DFT results

r2SCAN with half a core hole predicts that an O atom (neighbours Ga at 1.81 Å (which has 4 O), Ga at 1.82 Å (4 O), Zn at 2.00 Å (4 O); 2.37 Å from the defect) at an O vacancy (charge +2; the missing O was bonded to 1 In, 1 Ga and 1 Zn; nearest metals Zn at 2.0 Å, In at 2.3 Å, Ga at 2.5 Å, Zn at 3.1 Å and In at 3.3 Å) in amorphous InGaZnO₄ generated with a cooling rate of 270 K/ps (remark: such values missed their lab check; a learned potential made the glass) has a ΔE_onset (O K-edge XAS, relative to the same atom without the defect) of -0.03 eV and an O K-edge XANES centroid shift (same atom, with defect minus without) of 0.33 eV.